Calculated properties

Calculations on a surface Ni atom (bonded to 4 Si, and to Cl and W of the adsorbate; 0.2 Å above the adsorbate-free surface's top heavy atom) beside intact adsorbed WCl5 on bare (010) surface of NiSi (space group Pnma, b < a and b < c) (coverage 0.89 per nm²) with r²SCAN ΔSCF on r²SCAN+rVV10 geometries (remark: its lab check passed, but had no case like this; the thin slab distorts; the surface is metastable, as it has a lower form; its calibration, in a metal, may not carry over; at best metastable, as a reacted form is lower) yield a Ni 2p3/2 binding energy (referenced to the Fermi level, calibrated to one measured line) of 852.93 eV.